Calculated properties

We ran r2SCAN+rVV10//rev-vdW-DF2 on the reaction Hf(MeCp)(NH)* → Hf(NH)* + (MeCp)* on Hf/N-terminated HfN(100) (remark: the same calculation in rev-vdW-DF2 missed its lab check; close to its periodic image, so may depend on the cell's size) and found that its barrier height from the adsorbed reactant to the transition state is 1.84 eV.

We ran PBEsol + transition-state theory with r2SCAN vibrations on the Si vacancy on Si/W-terminated C11b WSi2(103) (ideal cut) (remark: the same calculation in r2SCAN missed its lab check on pure metals' adatoms; this ideal face wouldn't be stable in equilibrium) and found that its lg D_defect (D in cm²/s, 300 °C, along [010]) is -10.3.

We ran RPBE on r2SCAN geometries on bismuth diffusing by the vacancy mechanism in RhAl (rhodium aluminide) (Pm3̄m) (on Al's site, paired with a vacancy of Al) (remark: not checked against measurements) and found that its Eb(solute–vacancy), with Eb > 0 for attraction is 0.76 eV.

We ran HSE06 ΔSCF on r2SCAN+rVV10 geometries on a surface O atom (bonded to Si, and to Si of the adsorbate; 0.1 Å above the adsorbate-free surface's top heavy atom) beside the adsorbed product of the step O-SiH2(NEt2)* + O3 → O-SiH(NEt2)(OOOH)* (earlier: SiH2(NEt2)2 binds at O-H and loses NEt2 as HNEt2) on (101) surface of α-cristobalite SiO₂ with a single-silanol density of 4.9 nm⁻² (coverage 0.61 per nm²) (remark: its lab check passed, but had no case like this; the product may have lower forms) and found that its EB(O 1s) (adsorbate-free surface E_vac = 0, calibrated to one experimental line) is 538.03 eV and its O 1s CLS relative to the substrate component is 0.07 eV.

When the reaction La* + Cl* + Htfac(g) → La(tfac)* + HCl(g) (tfac = trifluoroacetylacetonate) at a top La atom (originally bonded to 8 Cl) on (101̄0)-oriented LaCl₃ surface (1.96 nm² cell) is calculated with RPBE//r2SCAN+rVV10 (remark: not checked against measurements), the ligand-uptake reaction energy is 0.30 eV.

When interstitial N next to interstitial N in 4H-SiC (P63mc) (4H polytype, charge -2, on the C site with 4 Si at 1.88 to 1.90 Å, atom: C with 2 N at 1.44 Å and 2 Si at 1.82 Å, 1.4 Å from the defect) is calculated with HSE06 ΔSCF on r2SCAN geometries (remark: such values missed their lab check), the C 1s core-level shift relative to the same site in the perfect crystal is 0.40 eV and the C 1s core-level binding energy shift relative to the average over C sites in the perfect crystal is 0.37 eV.

We ran CCSD(T)//ωB97X-D3(BJ) on the gas-phase dissociative ionization e⁻ + GeCl3(O2CH) → GeCl3 + O2CH⁺ (rearranged) + 2 e⁻ (remark: not checked against measurements) and found that its thermochemical onset at 0 K is 11.47 eV.

When interstitial H near the interface of orthorhombic Hf0.5Zr0.5O2(100) on amorphous Al2O3 (3.6 Å into the amorphous Al2O3 from interface 1, bonded to 1 O at charge +1, bonded to 2 Al at charge -1) is calculated with hybrid DFT (HSE06) (remark: one site in one model; one charge is only metastable; includes a wider rearrangement of the stack; this method missed its lab check), the defect charge transition energy (+1/0) above the valence band edge of orthorhombic Hf₀.₅Zr₀.₅O₂ is 5.66 eV, the (+1/0) defect level below EC of o-Hf₀.₅Zr₀.₅O₂ is -0.09 eV, the defect level (+1/0) above EV of a-Al₂O₃ is 5.20 eV and the EC − Et (+1/0, a-Al₂O₃) is 0.24 eV.

When the gas-phase protolysis Ta((CH3)3CN)(N(CH3)2)3 + (CH3)2NNH2 → Ta(CH3N(CH3)NH)((CH3)3CN)(N(CH3)2)2 + HN(CH3)2 is calculated with ωB97M-V//ωB97X-D3(BJ), the Eckart tunneling correction factor for the highest transition state at 100 °C is 2.6, the Eckart tunneling correction factor for the highest transition state at 200 °C is 1.8, the Eckart tunneling correction factor for the highest transition state at 300 °C is 1.5 and the Eckart tunneling correction factor for the highest transition state at 400 °C is 1.4.

When polar Pca2₁ Hf₀.₅Zr₀.₅O₂ containing Sr on 6.25% of cation sites together with compensating O-site vacancies on 3.12% of O sites ((111) film at -2% biaxial strain, one quasi-random Hf15Zr15Sr2O62 cell, lowest unconstrained path found for polarization reversal in 32 formula units) is calculated with r2SCAN+rVV10, the volume per cation site at the transition state is 33.16 Å³ and the computed Eg (at the transition state) is 4.44 eV.

We ran HSE06 on r2SCAN geometries on an O atom (bonded to 1 Ga and 2 Zn; 3.30 Å from the defect) at an O vacancy holding two H (charge +2; as one H on metal and a hydroxyl; the missing O was bonded to 2 Ga and 1 Zn; nearest metals Ga at 1.8 Å, Ga at 2.1 Å, Zn at 2.5 Å, Ga at 2.9 Å and Ga at 3.1 Å) in amorphous Ga-Zn oxide (Ga:Zn = 5:1) (remark: such values missed their lab check; a learned potential made the glass) and found that its nuclear quadrupole coupling constant C_Q of ¹⁷O is 5.05 MHz.

We ran r2SCAN+rVV10//rev-vdW-DF2 on the reaction SiCH3* → CH3* + Si* on Co/Si-terminated CoSi(100) precovered with 6.8 N per nm² (1.17 nm² cell) (remark: the same calculation in rev-vdW-DF2 missed its lab check on clean surfaces' barriers; the surface itself rearranges; the layer rearranges into a lower form than its reference; the layer has a lower arrangement that the search missed; counts from the reactant's rearranged layer; may include a further rebuilding of the surface; the slab's lower magnetic state isn't used) and found that its barrier height from the adsorbed reactant to the transition state is 1.25 eV.

We ran r2SCAN+rVV10 on the etch step (*Si)2(*SiH)Si• + CHF3(g) → (*Si)2(*SiH)SiF + CHF2(g) (the dangling bond taking F from CHF3) on Si(100)-(2×1), with one H on each dimer atom (1.18 nm² cell) and found that its Si-F distance at the transition state (a bond that the reaction forms) is 2.00 Å, its fluorine–carbon separation in the transition state for the bond that breaks is 1.71 Å and its ν_imag(TS) (lower bound) is 695 cm^-1.

When a C atom (in CH3Cl2Si; bonded to 3 H and Si) of reacted SiMeCl3 (split into CH3Cl2Si (on Hf and O) and Cl (on Hf)) on hydroxylated monoclinic HfO2(-111), with 2.3 terminal OH and 2.3 bridging OH per nm² (coverage 0.76 per nm²) is calculated with HSE06 ΔSCF on r2SCAN+rVV10 geometries (remark: its lab check passed, but had no case like this; other products may be lower), the EB(C 1s) (adsorbate-free surface E_vac = 0, calibrated to one experimental line) is 289.57 eV.

When a polar orthorhombic Hf₀.₅Zr₀.₅O₂(111) thin film (space group Pca2_1) with iridium (111) top and bottom electrodes shorted together (6 cation planes thick, ordered alloy, fcc Ir strained to fit the film, abrupt single-domain model, polarization counted from cubic fluorite, with 1 O removed for each outermost cation at its top interface) is calculated with r2SCAN+rVV10 (remark: not checked against measurements; such voltages were far off in lab checks, mostly with the wrong sign), the built-in bias from the top-minus-bottom electron barrier difference at zero electric displacement is -0.62 V.

When an In atom (bonded to 5 O at 2.09 to 2.25 Å) in amorphous oxide of In and Zn in the atomic ratio 2:1 (defect-free, quenched sample 8) is calculated with r2SCAN with semicore states (remark: such values missed their lab check, which had only other elements; a learned potential made the glass; the sign means little, as η is near 1), the QCC C_Q for In-115 is 237 MHz.

When a gain peak (mostly the antisymmetric deformation of CH3 bonded to C) in the infrared difference spectrum (after less before, reacting groups only, field normal to the surface, 20 cm-1 line width) of the step Ru(dmbd)(CO)3 → Ru(dmbd)(CO)2* + CO (dmbd = 2,3-dimethylbutadiene) on hydroxylated α-Al2O3(0001), with 15.3 bridging OH per nm² (1.4 nm² cell) is calculated with r2SCAN+rVV10 (remark: such values missed their lab check in r2SCAN+rVV10; the product may have lower forms), the ω_harm is 1502 cm^-1.

When Zn at the Σ19 (116)[1-10] symmetric tilt grain boundary in bcc Mo (1.63 solute atoms per nm²) is calculated with RPBE (remark: the same calculation in r2SCAN missed its lab check), the impurity segregation energy at its preferred segregation site, relative to its preferred site in bulk molybdenum (negative if bound) is -0.84 eV.

When an ordered monolayer of the thiol C11H22S (R-SH → RS* + ½ H2, R = undec-10-enyl) on pristine Ag(111) (3.97 molecules per nm², 2 per cell) is calculated with optB88-vdW on rev-vdW-DF2 geometries (remark: this kind of calculation missed its lab check; without the metal adatoms that real thiolates bind; such changes were mostly too negative; noisy by about 0.05 eV), the coating-induced work function change is -0.43 eV.

When one HF molecule in amorphous SiOₓ with x = 1.5 (modelled as Si44O66) (at one cell's bottleneck, in a ring of 14 Si and 12 O atoms, centred 3.04 Å from the nearest atom of the undisturbed glass, closest contact H to O 2.68 Å) is calculated with rev-vdW-DF2 on r2SCAN+rVV10 geometries (remark: not checked against measurements; the glass is a bond-switching model; a lower path may be missing), the permeation barrier (highest point on the lowest-barrier path through the glass, relative to the free gas) is -0.24 eV and the activation energy for diffusion, from the most stable site to the top of the easiest path through the glass is 0.26 eV.

When the point defect Bᵢ in cristobalite-like germanium(IV) selenide (I4̄2d) is calculated with r2SCAN+rVV10, the Bader charge of the B atom in charge state -3 is 0.23 e.

We ran PBEsol ΔSCF on HSE06 geometries on an N atom (bonded to 3 Si at 1.69 to 1.75 Å; 4.0 Å from the defect's centre; 0.4 Å into the amorphous Si4O5N2 from the interface) at a regular Si-Si bond with added 2 H (charge 0; 1.0 Å into the Si from the interface) in a stack of Si(001) with an overlayer of Si₄O₅N₂ (remark: atoms' shifts narrowly missed their lab check; one small model of the interface; a bond of the stack has broken) and found that its ΔBE (N 1s, same atom, with defect minus without) is -0.02 eV, its N 1s initial-state shift referenced to the same atom without the defect is -0.03 eV and its N 1s chemical shift due to final-state effects, relative to the same atom in the defect-free system is 0.01 eV.

When the point defect Fᵢ in N₃Nb₄ (I4/mmm) (F takes a site of N and pushes that atom out, under 1 bar of F2, if no compound forms) is calculated with PBEsol on rescaled r2SCAN geometries (remark: not checked against measurements; the lowest interstitial has a host atom off its site, which may take a high barrier to reach; beyond the dilute limit, so only a formal value), the base-10 logarithm of the solid solubility of fluorine at 100 °C in atoms per matrix atom is 9.3, the base-10 logarithm of the solid solubility of fluorine at 400 °C in atoms per matrix atom is 3.4 and the base-10 logarithm of the solid solubility of fluorine at 800 °C in atoms per matrix atom is 0.8.

We ran LC-ωPBE-D3(BJ)/SMD//B3LYP-D4 on the solution-phase reaction CH₃C(O)OOH + Si(OH)₃(SiF₃) → CH₃COOH + Si(OH)₃(OSiF₃) (solvent: water) (undissociated molecules at 1 mol/L in pure water, no explicit solvent) (remark: checked against only a few measurements) and found that its reaction free energy at 25 °C is -573.3 kJ/mol.

We ran r2SCAN+rVV10 on a (111) superlattice of perovskite BaTiO3 and CaTiO3 (1 and 1 cation planes in turn, stress-free, space group R3, pseudocubic axes a ≤ b ≤ c) (remark: this method missed its lab check; the cell is polar, so this may be a frozen ferroelectric's response) and found that its polar soft-mode frequency ωSM along a is 108 cm^-1, its soft-mode wavenumber along b is 108 cm^-1, its wavenumber of the soft transverse optical phonon polarised along c is 108 cm^-1, its relative weight of the soft mode in the phonon part of the permittivity (E ∥ a) is 0.13, its fraction of the b-axis ionic permittivity due to the soft mode is 0.13 and its Δε_soft/ε_ion along c is 0.13.

When the surface reaction Si₃H₈* → SiH₃SiH₂SiH₂* + H* over IrSi(011), Si-terminated, axes b < a < c, with a preadsorbed Cl density of 8.9 per nm² (1.57 nm² cell) is calculated with r2SCAN+rVV10//rev-vdW-DF2 (remark: not checked against measurements), the ΔE_rxn (species adsorbed separately) is -1.78 eV.

When a nearest-neighbor C_{N}–Va_{N} pair in beta-trisilicon tetranitride (on the N site with 3 Si neighbours at a mean 1.73 Å and the N site with 3 Si neighbours at a mean 1.74 Å, net spin 0 μB at charge +2 and 1 μB at charge +1, in a metastable form at charge +1) is calculated with DFT (r2SCAN) (remark: one charge is never the lowest (negative U); such barriers missed their lab check, and real ones can be far lower), the Marcus-theory energy barrier to electron capture, initial charge +2 is 0.94 eV, the classical hole capture barrier at charge +1 from the configuration coordinate diagram is 0.15 eV and the Eb (Marcus), hole capture, q = +1 is 0.15 eV.

When Cl on O's site in amorphous InGaZnO4 (at an O site originally bonded to Zn at 1.97 Å, In at 2.06 Å, In at 2.20 Å, In at 2.21 Å) is calculated with HISS (remark: a learned potential made the glass; not checked against measurements; one site in one model), the Fermi level, counted upwards from the conduction band minimum, at which the ion takes two electrons and parts into a neutral O vacancy and a distant ion (charge +1) is -0.33 eV.

When the Co-N pair (Co on Al's site and interstitial N) in Al (Fm-3m) (108-site supercell, 1.96 Å apart, sharing no host neighbours, N beside 3 Al) is calculated with DFT (r2SCAN), the shortest N-Al interatomic distance is 1.84 Å.

When an Al atom (bonded to 3 O at 1.73 to 1.78 Å and 1 N at 1.84 Å; bonded to the added N; 3.0 Å into the amorphous Al2O3 from the electrode's outer plane) at N on O's site (1.2 Å outside the electrode's outer plane) in a stack of amorphous Al2O3 between W(110) electrodes with 6.2 more O per nm² is calculated with LAK ΔSCF on r2SCAN geometries (remark: atoms' shifts narrowly missed their lab check; one small model of the interface; the stack has a lower, rebuilt form; the frozen core made Al's shifts 12% off in test molecules), the ΔBE (Al 2p, same atom, with defect minus without) is -0.68 eV.

When CH₂CH₂OH on Ru(0001) with 1.3 cod nm⁻² preadsorbed (1.59 nm² cell, cod: 1,5-cyclooctadiene) is calculated with RPBE//rev-vdW-DF2 (remark: the same calculation in rev-vdW-DF2 missed its lab check on clean surfaces; the clean surface's cell may differ in width), the change in adsorption energy relative to the clean surface (positive = weaker binding) is 0.28 eV.

When an O atom (of a hydroxyl; neighbours Ga at 1.99 Å (which has 5 O), Ga at 2.04 Å (5 O), Ga at 2.04 Å (5 O); H at 1.011 Å; 1.01 Å from the defect) at interstitial H (charge -1; as a hydroxyl; nearest metals Ga at 2.4 Å, Ga at 2.5 Å, Ga at 2.6 Å, Ga at 2.6 Å and Ga at 2.9 Å) in am-Ga₂O₃ is calculated with r2SCAN ΔSCF (remark: a learned potential made the glass; metals trap two of the electrons; includes a lasting rearrangement of the glass; without the cell's charged background, about 0.2 eV higher per unit of positive charge), the O 1s XPS binding energy shift vs. the mean over O atoms in the defect-free film is 0.18 eV.